Task: estimate the DFT-r2SCAN result for UBi2O6 (P-3m1).
Answer: static dielectric constant 46.1

Q: What does r2SCAN+D3(BJ) give for C6H6INO (P21)?
A: The static dielectric constant is 3.6.

Q: What does r2SCAN+D3(BJ) give for C6H8Ga2O4 (P-1)?
A: The static dielectric constant is 4.6.

Q: What does DFT-PBEsol give for Ba2FeH6 (Fm-3m) (remark: doubtful)?
A: The static dielectric constant is 11.9.

Task: estimate the r2SCAN+D3(BJ)-ATM result for Zr2Pt2GaBi (I-42d) (remark: doubtful).
Answer: static dielectric constant 21.7

Task: estimate the DFT-PBEsol result for ordered Hf0.5Ti0.5S2 (I-4).
Answer: static dielectric constant 9.1

Task: estimate the DFT-PBEsol result for Rb2Sb2SSe3 (P1).
Answer: static dielectric constant 14.9

Q: What does DFT-PBEsol give for Li3VTe4 (P-43m) (remark: doubtful)?
A: The static dielectric constant is 5.8.